We ran r2SCAN on Al1 Ga2 Ir2 La2 in Cm, no. 8 and found that its E_f is -0.81 eV/atom. When Cl6 Cs2 Mn1 Tl1(110) surface in Fm-3m, no. 225 (14.9 Å thin film) is calculated with r2SCAN, the specific surface energy is 0.18 J m-2.